Computed values

With r2SCAN, we obtain for tetragonal Y₄Ge₂N in #139 a specific surface energy of the easiest face in its most favourable termination of 0.87 J m⁻² and a work function Φ for the most stable facet and termination of 2.69 eV.
With B3LYP, we obtain for monoclinic Cd₁₁Ga(CN₂)₁₂ in #12 a crystallographic density D_x of 4.53 g/cc and an E_hull (compound itself excluded from the hull) of 138 meV per atom.